First-principles data

r2SCAN+rVV10 gives Ga(010) on TiO2(100) (rutile structure) an interface spacing of 1.54 Å.
r2SCAN+rVV10 gives a film of Ag(111) on SnO2(100) an interface spacing of 1.98 Å.
r2SCAN+rVV10 gives a film of NiAl(110) on Al-terminated AlB2(10−14) an interface spacing of 1.75 Å.
r2SCAN+rVV10 gives Al(111) on NbB(010) (CrB structure) an interface spacing of 2.03 Å.
r2SCAN+rVV10 predicts that a film of CoAl(110) on Sb2O3(100) has an interface spacing of 2.29 Å.
r2SCAN+rVV10 gives a film of Sb(0001) on SnO2(110) an interface spacing of 2.05 Å.
r2SCAN+rVV10 predicts that a film of Pt(001) on BeO(10−10) has an interface spacing of 2.23 Å.
r2SCAN+rVV10 predicts that RuAl(110) on MgO(001) (rock salt structure) has an interface spacing of 2.59 Å.
r2SCAN+rVV10 gives a film of Tl(0001) on MgF2(101) an interface spacing of 2.76 Å.
r2SCAN+rVV10 predicts that a film of Pd(001) on NaF(001) has an interface spacing of 2.65 Å.
r2SCAN+rVV10 gives a film of Ir(111) on MoSi2(001) an interface spacing of 1.83 Å.
r2SCAN+rVV10 gives Fe(110) on ZnTiO3(0001) (ilmenite structure) an interface spacing of 1.87 Å.
r2SCAN+rVV10 gives Ir(111) on TiSi-ended Ti5Si3(0001) (Mn5Si3 structure) an interface spacing of 1.84 Å.
r2SCAN+rVV10 predicts that a film of Rh(111) on LiTaO3(10−10) has an interface spacing of 2.05 Å.
r2SCAN+rVV10 gives a film of Ta(110) on YTaO4(−111) an interface spacing of 1.46 Å.
r2SCAN+rVV10 gives a film of Zr(0001) on YOF(0001) an interface spacing of 1.23 Å.
r2SCAN+rVV10 predicts that a film of Mo(110) on polar orthorhombic hafnia-type ZrO2(110) has an interface spacing of 1.66 Å.
r2SCAN+rVV10 gives a film of Ta(110) on TiO2-terminated SrTiO3(001) an interface spacing of 1.14 Å.
r2SCAN+rVV10 gives a film of TiAl(101) on tetragonal zirconia-type HfO2(101) an interface spacing of 1.17 Å.
r2SCAN+rVV10 gives a film of Au(001) on polar orthorhombic hafnia-type HfO2(100) an interface spacing of 2.12 Å.
r2SCAN+rVV10 gives a film of Mo(110) on Li3PO4(110) an interface spacing of 2.39 Å.
r2SCAN+rVV10 predicts that a film of CuZn(110) on CdF2(111) has an interface spacing of 1.93 Å.
r2SCAN+rVV10 predicts that Pd(111) on Ta-ended TaN(10−11) (tungsten carbide structure) has an interface spacing of 2.21 Å.
r2SCAN+rVV10 predicts that a film of Co(0001) on Pd2Si(11−21) has an interface spacing of 1.93 Å.